## BaFeV₂O₇ (space group Pmn2₁, No. 31)
PBE+U results
average volume per atom: 15.4 Å3/atom